formula & space group & case & theory & remark & formation energy per atom [eV atom⁻¹] \\
\hline
As1 Mo1 P3 W1 & #8 & - & AM05 & doubtful: it includes the strain energy of another functional's geometry & -0.43 \\
monoclinic HfTaSe$_4$ & P2/m & 2D form, 1 layer & DFT-LDA & - & -0.98 \\
trigonal Ag$_3$Li$_2$Cd & P-3m1 & - & DFT (PBEsol) & - & -0.18 \\
monoclinic HfZrS$_4$ & C2/m & 2D form, 1 layer & optB88-vdW & doubtful: it includes the strain energy of another functional's geometry & -1.70 \\
orthorhombic GeSeS & Ima2 & - & PBE+D3(BJ) & - & -0.28 \\
InGa2AlSb4 & P3m1 & - & PET-MAD-S 1.6+D3(BJ) (machine-learned potential) & - & -0.19 \\
tetragonal Fe$_5$Co$_4$Ni & P4/mmm & - & PBE+D2 & doubtful: it includes the strain energy of another functional's geometry & -0.01 \\
AgAlTe2 & I-42d & - & DFT (PBE) & - & -0.36 \\
rhombohedral ScSnSbTe$_4$ & R3m & 2D form, 1 layer & LAK & doubtful: it includes the strain energy of another functional's geometry & -0.45 \\
monoclinic BiAs$_3$SeTe$_5$ & Cm & - & PBE+D3(BJ) & - & -0.05 \\
GeSiO4 & I41md & - & r2SCAN meta-GGA & - & -2.32 \\
In3GaSb3N & Pm & - & DFT (PBEsol) & - & 0.07 \\
trigonal Hf$_3$Se$_5$S & P31m & 2D form, 1 layer & DFT-LDA & doubtful: it includes the strain energy of another functional's geometry & -1.33 \\
monoclinic YSc$_2$Al$_3$N$_6$ & P2/m & - & r2SCAN meta-GGA & - & -1.53 \\
rhombohedral BeSnAs$_2$ & R3m & - & BLYP+D3(BJ) & - & -0.05 \\
monoclinic PbCdHgZn$_3$Se$_6$ & Cm & - & PET-MAD-S 1.6 (machine-learned potential) & - & -0.65 \\
Ti4Si3Ge & P2/m & - & DFT (PBE) & doubtful: it includes the strain energy of another functional's geometry & -0.50 \\
Ga3AlSb4 & Cm & - & DFT-LDA & doubtful: it includes the strain energy of another functional's geometry & -0.11 \\
trigonal Mg$_3$ZnSi$_2$O$_8$ & P-3m1 & - & MACE-MPA-0+D3(BJ) (machine-learned potential) & - & -2.75 \\
tetragonal Cs$_2$Na$_2$PBr & P4mm & - & PET-OMat-S (machine-learned potential) & - & -0.78 \\
cubic Al$_3$InAs$_4$ & P-43m & - & PET-OMAD-S (machine-learned potential) & - & -0.36 \\
TaNbCN & Pm & - & DFT (PBEsol) & - & -0.83 \\
rhombohedral La$_3$Pd$_2$ & R-3 & - & SevenNet-l3i5 (machine-learned potential) & - & -0.67 \\
rhombohedral K$_2$NaAu$_3$Sb$_2$ & R-3m & - & PET-MAD-S 1.6 (machine-learned potential) & - & -0.46 \\